DFT results

Crystal & System & Theory & Remark & Log10 of the uptake rate on Mo(110) over that on hydroxylated Si3N4 (150 °C) & Log10 of the uptake rate on Mo(110) over that on hydroxylated Si3N4 (250 °C) & Log10 of the uptake rate on Mo(110) over that on hydroxylated Si3N4 (350 °C) \\
\hline
bare Mo(110) versus β-Si3N4(0001) with 6.0 OH and 6.0 NH per nm² & initial uptake of bis(cyclopentadienyl)dihydridomolybdenum with no inhibitor, precursor at 10 Pa & transition-state theory on rev-vdW-DF2//r2SCAN+rVV10 (no better than guessing on published processes) & this method missed its lab check on sticking probabilities; first steps on ideal surfaces, not a film's selectivity; the slab has a lower form; this approach missed its lab check on selectivity; uptake on Mo(110) may be too high & 14.2 & 12.3 & 11.0 \\